Al2CoO4 [P3m1, trigonal] was studied in r²SCAN+U, where its bulk/shear modulus ratio equals 2.08, its longitudinal elastic wave velocity (vl) equals 8.85 km s⁻¹, its transverse elastic wave velocity vt equals 4.79 km s⁻¹, its average speed of sound equals 5.35 km s⁻¹, its Debye characteristic temperature equals 752 K and its minimal lattice thermal conductivity (k_min) equals 2.3 W/m·K. GaCs3P2 [P2_1/c, monoclinic] was studied in r²SCAN + spin-orbit coupling, where its r²SCAN bandgap including SOC equals 1.46 eV. Ni2NbP2 [P-3m1, trigonal] was studied in r2SCAN meta-GGA, where its Im ε_inter at ħω = 0.5 eV equals 31, its Im ε_inter at ħω = 0.75 eV equals 13, its Im ε_inter at ħω = 1 eV equals 16, its Im ε_inter at ħω = 1.25 eV equals 22, its Im ε_inter at ħω = 1.5 eV equals 23 and its Im ε_inter at ħω = 2 eV equals 23. Within r2SCAN meta-GGA, Ni5SrSi2 [Immm, orthorhombic] is found to have a volume per atom of 14.0 Å^3/atom. Within r2SCAN meta-GGA, ZrCeCa2As4 [P2/m, monoclinic] is found to have an average Bader volume per Ca atom of 14.1 Å3, an average Bader volume per Ce atom of 19.9 Å3, an average Bader volume per Zr atom of 15.0 Å3 and an average Bader volume per As atom of 33.9 Å3. Within r²SCAN+rVV10, SnLa4SbSe2 [P2/m, monoclinic] is found to have a volume per atom of 31.8 Å^3/atom. C16H14FeN5O3S [P-1, triclinic] was studied in r²SCAN+rVV10, where its convex hull distance ΔE_hull equals 296 meV/atom, its cohesive energy per atom equals 5.01 eV per atom and its mass per unit volume equals 1.65 g cm⁻³. Within r2SCAN meta-GGA, Pd6ThY [P4/mmm, tetragonal] is found to have a volume per atom of 17.7 Å^3/atom. FeGeSbO6 [P42nm] was studied in HSE06 hybrid DFT, where its largest magnitude of the magnetisation integrated over one Fe-centred atomic sphere equals 4.07 μ_B. VNbCAs [P6_3mc, hexagonal] was studied in r2SCAN meta-GGA, where its spectral width of the hyperbolic regime equals 0.00 eV and its ⟨ε2^inter⟩ (800–2500 nm) equals 38. Al2PtCoFe2Ti2 [P-4m2, tetragonal] was studied in r2SCAN meta-GGA, where its mean Bader effective charge QB of Ti equals 1.39 e, its mean Bader effective charge QB of Fe equals -1.00 e, its mean Bader effective charge QB of Co equals -1.63 e, its mean Bader effective charge QB of Pt equals -2.60 e and its mean Bader effective charge QB of Al equals 1.72 e. Within r²SCAN+rVV10, ScAgCaTe3 [C2/m, monoclinic] is found to have a me* of 0.46 m0.